DFT results

At the r²SCAN level, Ca3GaN3 (P63/m) (at a temperature of 300 K) shows a phonon frequency below which 50% of the heat is carried of 66 cm^-1 and a phonon frequency below which 90% of the heat is carried of 180 cm^-1.

At the r²SCAN level, β-diboron trioxide (at a temperature of 300 K) shows a phonon frequency below which 50% of the heat is carried of 169 cm^-1 and a phonon frequency below which 90% of the heat is carried of 371 cm^-1.